DFT results

Task: estimate the DFT (r2SCAN) result for Cu at the coincidence interface of Ru(0001) with N-terminated TiN(111) (one solute atom per 1.01 nm², matched at 16:13 surface cells, rotated by 13.9°, TiN strained by 0.3% and 0.3%) (remark: not checked against measurements; an idealized interface, with no sites tried inside the TiN).
Answer: surface segregation energy, substitutional solute in bulk Ru to the Ru fracture surface, negative if bound -0.81 eV

Task: estimate the DFT (r2SCAN) result for an O atom (bonded to 2 In and 2 Zn; 3.73 Å from the defect) at an O vacancy (charge +2; the missing O was bonded to 1 In, 1 Ga and 2 Zn; nearest metals Ga at 2.0 Å, Zn at 2.1 Å, Zn at 2.2 Å, In at 2.4 Å and Ga at 3.5 Å) in non-crystalline InGaZnO<sub>4</sub> (remark: not checked against measurements; a learned potential made the glass; without the cell's charged background, about 0.2 eV higher per unit of positive charge; with the core hole its sign may differ).
Answer: O 1s BE shift (initial state only) vs. mean O BE of the defect-free film 0.71 eV and O 1s binding energy shift without final-state effects, relative to the same atom in the absence of the defect 0.10 eV

Q: What does hybrid DFT (HSE06) give for interstitial Ag diffusion in diamond (carbon) (path: the lowest for long-range travel, charge 0) (remark: a change of spin could lower the barrier)?
A: The E<sub>m</sub> is 6.09 eV.

Task: estimate the r²SCAN + transition-state theory with a kT/h prefactor result for near-interface O vacancy in HfSiO<sub>4</sub>/Si(001) (0.4 Å into the amorphous HfSiO4 from interface 1, the upper (001) face of Si against HfSiO4, total charge +1, reaction: H in the O vacancy → the vacancy + H on a nearby anion) (remark: one path at one site in one model; not checked against measurements).
Answer: log10(k<sub>forward</sub> [s⁻¹]), ZPE included, at 125 °C -10.4 and log10(k<sub>forward</sub> [s⁻¹]), ZPE included, at 400 °C -0.6